Computed values

| Compound | Space group | System | Method | Remark | Result |
|---|---|---|---|---|---|
| intermediate in the aqueous oxidation of the Si-H bond of Si(OSiH3)3-H (a cluster model of silicon's native oxide) by ClO⁻ | - | 3 further explicit waters, etchant at 1 mol/L, multistep oxidation; at this point: adduct | B3LYP-D4/C-PCM | - | interatomic distance r(Si-H) for the bond to the departing group 1.486 Å |
| copper cluster containing 5 atoms, supported on tungsten(110) | - | most stable structure that is 3D or stands on the surface | r²SCAN+rVV10 | - | minimum intra-cluster Cu-Cu bond length 2.33 Å; min. distance to a surface tungsten atom 2.49 Å; cluster net charge from Bader analysis -0.84 e; Hirshfeld-partitioned net spin moment on the supported cluster 0.0 μ_B; adhesion energy of the cluster to the support, without cluster relaxation energy (positive = attractive) 11.21 eV |
| bare Cu(111) versus amorphous SiO2 with 4.1 OH per nm² | - | initial uptake of methoxo(methyl)bis(methylcyclopentadienyl)hafnium after the inhibitor bis(dimethylamino)dimethylsilane (100 Pa; a full layer wherever it stays), precursor at 10 Pa | transition-state theory on r²SCAN+rVV10 (no better than guessing on published processes) | this method missed its lab check on sticking probabilities; first steps on ideal surfaces, not a film's selectivity; one patch of a glass that a learned potential made; the limits are for a further step that takes 1 s or no time; the reference surface relaxed to a lower form; the slab has a lower form; this approach missed its lab check on selectivity; uptake on Cu(111) may be too high; uptake on SiO2 may be too high | lower limit of the common logarithm of the Cu(111)-to-SiO2 uptake-rate ratio at 150 °C 8.7; lower limit of the common logarithm of the Cu(111)-to-SiO2 uptake-rate ratio at 250 °C 6.5; lower limit of the common logarithm of the Cu(111)-to-SiO2 uptake-rate ratio at 350 °C 5.3; upper bound on log10 of the uptake-rate ratio, Cu(111) to SiO2, at 150 °C 13.9; upper bound on log10 of the uptake-rate ratio, Cu(111) to SiO2, at 250 °C 11.6; upper bound on log10 of the uptake-rate ratio, Cu(111) to SiO2, at 350 °C 9.6 |
| the gas-phase dissociative ionization e⁻ + SrF → Sr⁺ + F + 2 e⁻ | - | - | PBE0-D3(BJ)//ωB97X-D3(BJ) | not checked against measurements | thermodynamic threshold (T = 0 K) 11.15 eV |
| Si2N2O | Cmc21 | vacancy of Si next to interstitial H, charge -2, spin 1/2, about C1 symmetry, nucleus: N with 2 Si at 1.69 to 1.70 Å, with the most spin | r²SCAN on HSE06 geometries | - | ¹⁴N NQCC 4.76 MHz; Voronoi atomic spin population ρ 0.740 electrons |
| CH2C(C)CH2O adsorbed on Ru(10-15) | - | - | rev-vdW-DF2 | - | minimum bond length from adsorbed-species carbon to surface ruthenium 2.03 Å; minimum bond length from adsorbed-species oxygen to surface ruthenium 1.92 Å; r_max(C–C), adsorbate-internal bonds 1.53 Å; maximum C–H bond distance in the adsorbate 1.11 Å; adsorbate C–O bond length 1.42 Å |
| diamond (carbon) | - | Si_C-H_i complex, charge -1, atom: C with 3 C at 1.49 to 1.54 Å and 1 Si at 1.74 Å, 1.7 Å from the defect | r²SCAN ΔSCF | such values missed their lab check | C 1s BE shift vs. pristine crystal -2.66 eV; C 1s BE shift due to initial-state effects, relative to the perfect lattice -2.65 eV; final-state term of the C 1s CLS (referenced to the defect-free bulk) -0.01 eV |
| cristobalite-like germanium diselenide | I-42d, no. 122 | C_Se | HSE | - | emission linewidth at room temperature for hole capture by the -2 charge state 0.35 eV |
| 4H-SiC | P63mc | interstitial C next to interstitial H, 4H polytype, charge -1, C1 symmetry, local vibrational mode: the 7th highest of 7 found about its light atoms, in a phonon gap | r²SCAN | its lab check passed, but had no case like this; further local modes may be missing | harmonic wavenumber ν̃ 679 1/cm; harmonic wavenumber ν̃ with the defect's carbon-12 atom replaced by carbon-13 676 1/cm |
| amorphous oxide with a metal composition of In:Ga:Zn = 3:1:1 | - | O atom (bonded to 1 In and 2 Ga at 1.86 to 2.15 Å), pristine structure from quench run 1 | r²SCAN with semicore states | such values missed their lab check; a learned potential made the glass | ¹⁷O quadrupolar coupling constant C_Q 6.04 MHz |
| amorphous MoO3 with 4.1 OH per nm² (a model of molybdenum's native oxide) | - | reaction O-H* + HfCp(OMe)3 → O-Hf(C5H5)(OMe)2* + MeOH (HfCp(OMe)3 = (cyclopentadienyl)trimethoxohafnium), 1.46 nm² cell | HSE06-D3(BJ)//r²SCAN+rVV10 | r2SCAN+rVV10 missed its lab check on barriers; from a constrained structure, not a true saddle; one patch of a glass that a learned potential made | energy of the transition state with respect to the separated reactants -0.81 eV |
| a-GaZnO (Ga:Zn = 1:5) | - | Zn atom (bonded to 4 O; 3.57 Å from the defect) at an O vacancy holding one H (charge +1; as H on metal; the missing O was bonded to 4 Zn; nearest metals Zn at 1.7 Å, Zn at 2.1 Å, Zn at 2.8 Å, Zn at 3.2 Å and Zn at 3.6 Å) | LAK on r²SCAN geometries | such values missed their lab check; a learned potential made the glass; includes a lasting rearrangement of the glass; the sign means little, as η is near 1 | ⁶⁷Zn C_Q -34.2 MHz |
| the reaction NH3* + O* → NH2* + OH* on Rh(211) | - | - | rev-vdW-DF2 | this method missed its lab check; a lower minimum lies just before the saddle | barrier height from the separately adsorbed reactants 0.75 eV |
| reaction Hf(N(CH3)2)N* → HfN* + N(CH3)2* on Hf/N-terminated HfN(100) | - | - | harmonic transition-state theory on RPBE//rev-vdW-DF2 | the program warned about an electronic state | log10 of the rate constant of the forward reaction in s⁻¹ at 200 °C 4.0; log10 of the rate constant of the forward reaction in s⁻¹ at 300 °C 5.6; log10 of the rate constant of the forward reaction in s⁻¹ at 400 °C 6.6; log10 of the reverse reaction rate per site in s⁻¹ at unit coverages and 300 °C 6.3 |
| α-cristobalite SiO2(101) with 4.9 single silanols per nm² | - | etch step (*NH)(*O)2SiF + HF(g) → (*O)2SiF2···*NH2 (HF adding across the Si-N back bond; NH in place of one of the site's O neighbours), 1.63 nm² cell | transition-state theory on ωB97M-V//r²SCAN+rVV10 with a CCSD(T) cluster correction | r2SCAN+rVV10 missed its lab check on barriers | log10 r (r in s⁻¹ per free site) from the gas phase at 1 Torr, 25 °C -10.9; log10 r (r in s⁻¹ per free site) from the gas phase at 1 Torr, 250 °C -5.2; log10 r (r in s⁻¹ per free site) from the gas phase at 1 Torr, 600 °C -2.2; log10 of the unimolecular rate constant in s⁻¹ at 25 °C, adsorbed state to transition state -6.7; log10 of the unimolecular rate constant in s⁻¹ at 250 °C, adsorbed state to transition state 1.5; log10 of the unimolecular rate constant in s⁻¹ at 600 °C, adsorbed state to transition state 5.8 |
| rutile SnO2 | P42/mnm | N on O's site next to Nb on Sn's site, charge 0, atom: N with 1 Nb at 1.86 Å and 2 Sn at 2.08 to 2.11 Å, part of the defect | PBEsol ΔSCF on r²SCAN geometries | such values missed their lab check | N 1s binding energy minus that of nitrogen substituting for oxygen in charge state -1 0.99 eV |
| amorphous Ga-Zn oxide (Ga:Zn = 2:1) | - | Ga atom (bonded to 5 O; 3.70 Å from the defect) at interstitial H (charge -1; as a hydroxyl; nearest metals Zn at 2.4 Å, Zn at 2.5 Å, Zn at 2.6 Å, Zn at 2.8 Å and Ga at 2.8 Å) | HSE06 on r²SCAN geometries | such values missed their lab check; a learned potential made the glass; metals trap two of the electrons, and in HSE06 such forms are almost never as stable as charge +1; includes a lasting rearrangement of the glass | NQCC C_Q for Ga-71 -11.8 MHz |
| Ga2O3 in the amorphous state | - | O atom (bonded to 3 Ga; 3.02 Å from the defect) at an O vacancy holding one H (charge -1; as H on metal; the missing O was bonded to 3 Ga; nearest metals Ga at 1.6 Å, Ga at 1.6 Å, Ga at 2.1 Å, Ga at 3.3 Å and Ga at 3.4 Å) | r²SCAN | such values missed their lab check; a learned potential made the glass; metals trap two of the electrons, and in HSE06 such forms are almost never as stable as charge +1 | ¹⁷O quadrupolar coupling constant C_Q 6.31 MHz; quadrupolar asymmetry parameter ηQ 0.41 |
| aqueous-phase reaction of HF2⁻ with Si(SiH3)F2-SiH3 (Si cluster model) that breaks the Si-Si bond | - | plus 3 explicit H2O, etchant conc. 1 M, proceeding associatively | PBE0-D3(BJ)/SMD//B3LYP-D4 | this method missed its lab check | free energy of activation ΔG_act (25 °C, max. rise from reactants or any prior minimum) 68.1 kJ mol⁻¹; per-bond log10 TST rate (rate in s⁻¹) for 1 M etchant at T = 25 °C 0.9 |
| a free-standing (100) film of 8 cation layers cut from tetragonal (P42/nmc) ZrO2 | - | indexed on a 3.6 × 3.6 × 5.2 Å cell, with 1 NH3 taken up on each face per 37 Å² cell | one-shot HSE06 on r²SCAN+rVV10 orbitals and geometries | not checked against measurements; it may have no barrier to the lower form; sensitive to the arrangement of H; only metastable; the k-mesh can miss a band edge | bulk-referenced EA on the higher-vacuum-level side of the slab 2.27 eV; bulk-referenced electron affinity (lower-vacuum-level side) 1.32 eV |
| Si3N4 | P63/m | β-Si3N4-type structure, in tension along [2-1-10], other stresses relaxed | r²SCAN | - | transverse strain along [0001] at 1% tensile strain -0.1 %; transverse strain along [0001] at 2.5% tensile strain -0.3 %; transverse strain along [0001] at 5% tensile strain -0.5 %; transverse strain along [0001] at 7.5% tensile strain -0.6 %; transverse strain along [0001] at 10% tensile strain -0.7 %; transverse strain along [0001] at 12.5% tensile strain -0.8 % |
| gaseous Mo(CO)5(CNMe) | - | name: pentacarbonyl(methyl isocyanide)molybdenum | ωB97M-V//ωB97X-D3(BJ) | - | ΔE_relax (cation, neutral geometry → cation geometry) -0.32 eV |
| the head-to-tail 90° domain wall on (101) in polar orthorhombic (Pca21) HfO2 | - | a twin that exchanges a and c, by the operation (c,b,a) | HSE06 on r²SCAN+rVV10 geometries | not checked against measurements | domain wall energy per unit area 439.3 mJ/m²; barrier for rigid one-step wall motion, O staying in its cation tetrahedron 172.5 mJ/m² |
| AlH(CH3)2Br* dissociation to AlH(CH3)2* + Br* on the (110) face of the γ phase of TiAl, Al-terminated | - | - | harmonic transition-state theory on optB88-vdW//rev-vdW-DF2 | the same calculation in rev-vdW-DF2 missed its lab check on barriers; the barrier may be far too high, as the path may not begin at the reactant's lowest pose; an earlier saddle may be higher | log10 of the reverse reaction rate per site in s⁻¹ at unit coverages and 300 °C 9.1 |
| Cu2O(100) with 5.6 bridging OH per nm² (a model of copper's native oxide) | - | reaction O-H* + AlMe2(OiPr) → O-AlMe(OiPr)* + CH4 (AlMe2(OiPr) = isopropoxodimethylaluminium), 1.43 nm² cell, gas at 10 Pa | transition-state theory on rev-vdW-DF2//r²SCAN+rVV10 | this method missed its lab check on sticking probabilities; includes a rearrangement of the surface; with estimated vibrations | base-10 logarithm of the unimolecular rate constant from the adsorbed state in s⁻¹ at 250 °C 8.2 |
| N on O's site in amorphous In-Ga oxide (In:Ga = 3:1) | - | at an O site originally bonded to Ga at 1.93 Å, In at 2.14 Å, In at 2.16 Å, In at 2.27 Å, Fermi level at the conduction band minimum, against ½N2 and ½O2 | HSE06 (relaxed in HSE06) | a learned potential made the glass; not checked against measurements, and a related check on crystals missed; one site in one model | defect formation energy, q = +1 4.94 eV; defect formation energy, q = 0 4.73 eV; defect formation energy, q = -1 3.65 eV |
| abstraction ReF6(g) + H(g) → ReF5(g) + HF(g) | - | - | ωB97X-D3(BJ) | - | change in entropy from reactants to products at 298 K and 1 bar 48.6 J/(mol K); ΔZPVE from reactants to products 19.3 kJ mol⁻¹ |
| Nb_6 on single-layer MoS2 | - | lowest-energy structure found, unreacted with the surface | rev-vdW-DF2 | the same calculation in r2SCAN+rVV10 missed its lab check; rests on an intact structure that is metastable against reacting with the surface | energy required to detach a single atom from the cluster onto the bare surface as an isolated adatom 3.21 eV; fragmentation energy, N → 4 + 2 atoms, both fragments adsorbed 3.51 eV; fragmentation energy, N → 3 + 3 atoms, both fragments adsorbed 3.32 eV |
| gas-phase reaction Ta(iBu)F4 → TaHF4 + Me2C=CH2 | - | - | ωB97M(2)//PBE0-D3(BJ) | not checked against measurements; the saddle lies below the separated products | enthalpy of activation at 298 K (one step) 112.0 kJ mol⁻¹ |
| InGaZnO4 in the amorphous state | - | O atom (neighbours Ga at 1.85 Å (which has 4 O), In at 2.09 Å (5 O), In at 2.23 Å (5 O); 2.83 Å from the defect) at an O vacancy (charge +2; the missing O was bonded to 3 In and 1 Ga; nearest metals In at 2.2 Å, Ga at 2.2 Å, In at 2.4 Å, In at 2.9 Å and Zn at 3.5 Å), broadened by 1 eV, energy scale aligned to the experimental peak of ZnO | LAK with a full core hole on r²SCAN geometries | such values missed their lab check; a learned potential made the glass | oxygen K-edge XAS onset (0.25 Mb cross-section threshold) 531.71 eV; E_centroid (O K-edge XAS, 528–548 eV) 538.27 eV; oxygen K-edge absorption peak energy (1st of 4 peaks) 533.3 eV; position of the 2nd of 4 oxygen K-edge absorption peaks 536.0 eV; energy of the 3rd of 4 absorption maxima at the oxygen K edge 539.3 eV; O K-edge XAS peak position (4th of 4 peaks) 543.6 eV |
| hexagonal LaRu3B2 | P6/mmm, no. 191 | r2SCAN-optimized geometry | r²SCAN | - | resistivity–mean free path product for transport along a, constant-λ approximation 11.9 ×10⁻¹⁶ Ω m²; ρ₀λ product along c (constant mean free path approximation) 8.71 ×10⁻¹⁶ Ω m²; resistivity scaling figure of merit ρλ (constant-λ approximation, from orientation-averaged σ) 10.6 ×10⁻¹⁶ Ω m² |
| CHNH2 on Co/Si-terminated CoSi(100) | - | - | rev-vdW-DF2 | this method missed its lab check | E_form (ref. CH4(g), NH3(g), H2(g)) 0.71 eV |